{"formula": "Pb2ZrTiO6", "sg": "R3m", "case": "Cr on Zr's site", "xc": "DD-RSH-CAM", "remark": "less sure for a partly filled d or f shell; a charge may not be stable; this method missed its lab check", "trap level E_t − E_v (2+/+) [eV]": 0.38}
{"formula": "luzonite-type Ga0.75Al0.25As", "case": "niobium atom occupying an aluminum lattice site, atomically ordered alloy", "xc": "DD-RSH-CAM", "remark": "less sure for a partly filled d or f shell", "trap level E_t − E_v (+/0) [eV]": 0.39, "donor ionization energy (+/0) [eV]": 1.51}
{"formula": "AlN (aluminium nitride)", "case": "sulfur–zinc defect pair (S_N–Zn_Al), lowest formation energy configuration for each q", "xc": "HSE06 hybrid DFT", "remark": "not checked against measurements", "trap level E_t − E_v (+/0) [eV]": 0.34, "rate of change with pressure of E_T − E_V for the (+1/0) level [meV/GPa]": -2, "d[E_C − ε(+1/0)]/dP [meV/GPa]": 46}
{"formula": "baddeleyite-type hafnium dioxide", "case": "strontium–vacancy defect pair (Sr_Hf–V_O), lowest formation energy configuration for each q", "xc": "HSE06 hybrid DFT", "remark": "not checked against measurements", "acceptor ionization energy (0/-) [eV]": 4.36, "rate of change with pressure of E_T − E_V for the (0/-1) level [meV/GPa]": -2, "d[E_C − ε(0/-1)]/dP [meV/GPa]": 2}
{"formula": "ordered Hf0.5Zr0.5O2", "sg": "Pc", "case": "antimony atom occupying a hafnium lattice site, spin magnetic moments of 1 and 0 μB in charge states -2 and -3, respectively, metastable in charge state -3", "xc": "r2SCAN meta-GGA", "remark": "one charge is never the lowest (negative U); the same atoms are lower as another defect; this method missed its lab check", "trap level E_t − E_v (2-/3-) [eV]": 4.21, "trap depth E_c − E_t (2-/3-) [eV]": 0.26}
{"formula": "interstitial of S within the atomic layer of unsupported monolayer 2H-MoSSe (Janus)", "xc": "dielectric-dependent range-separated hybrid r²SCAN", "remark": "the same atoms are lower as another defect; a charge is only barely stable; such values missed their lab check", "trap level E_t − E_v (2+/+) [eV]": 0.12, "trap depth E_c − E_t (2+/+) [eV]": 2.47, "ε(+2/+1) − E_vac [eV]": -6.21}
{"formula": "α-quartz germanium oxide", "case": "magnesium atom occupying a germanium lattice site, spin-polarized, total moment 1 μB at charge state +1 and 0 μB at charge state 0", "xc": "r2SCAN meta-GGA", "remark": "it has rearranged away from the named sites; the same atoms are lower as another defect; this method missed its lab check", "trap level E_t − E_v (+/0) [eV]": 0.79, "donor ionization energy (+/0) [eV]": 3.43}
{"formula": "GaAs (gallium monoarsenide)", "case": "fluorine atom occupying an arsenic lattice site, spin-polarized, total moment 0 μB at charge state +2 and 1 μB at charge state +1", "xc": "r2SCAN meta-GGA", "remark": "one charge is never the lowest (negative U); this method missed its lab check", "trap level E_t − E_v (2+/+) [eV]": 0.50, "trap depth E_c − E_t (2+/+) [eV]": 0.46}
{"formula": "InN (indium mononitride)", "case": "manganese atom occupying an indium lattice site", "xc": "HSE06 hybrid DFT", "remark": "an unsure finite-size correction; a less sure level; less sure for a partly filled d or f shell; a charge may not be stable; this method missed its lab check", "trap level E_t − E_v (2+/+) [eV]": 0.50, "trap depth E_c − E_t (2+/+) [eV]": 0.18, "trap level E_t − E_v (+/0) [eV]": 0.63, "donor ionization energy (+/0) [eV]": 0.05}
{"formula": "α-aluminium oxide", "case": "tungsten in an interstitial position, spin-polarized, total moment 1 μB at charge state +1 and 0 μB at charge state 0", "xc": "HSE06 hybrid DFT", "trap level E_t − E_v (+/0) [eV]": 6.22, "donor ionization energy (+/0) [eV]": 1.90}
{"formula": "InGaZnO4", "sg": "P2/m", "case": "Sn on In's site next to W on In's site, with its cations ordered, on the In site with 6 O neighbours at a mean 2.19 Å and the In site with 6 O neighbours at a mean 2.19 Å, net spin 1 μB at charge +3 and 2 μB at charge +2, in a metastable form at charge +3", "xc": "r2SCAN meta-GGA", "remark": "the pair isn't bound at some charges; this method missed its lab check", "trap level E_t − E_v (3+/2+) [eV]": 1.37, "trap depth E_c − E_t (3+/2+) [eV]": 0.42}
{"formula": "Si2CN4 (silicon carbodiimide nitride)", "sg": "Aea2", "case": "palladium in an interstitial position", "xc": "DD-RSH-CAM", "remark": "a lower state may be missing; less sure for a partly filled d or f shell; the carriers may be the host's own; a charge may not be stable; this method missed its lab check", "trap level E_t − E_v (2-/3-) [eV]": 6.75, "trap depth E_c − E_t (2-/3-) [eV]": 0.71, "trap level E_t − E_v (3-/4-) [eV]": 7.02, "trap depth E_c − E_t (3-/4-) [eV]": 0.44}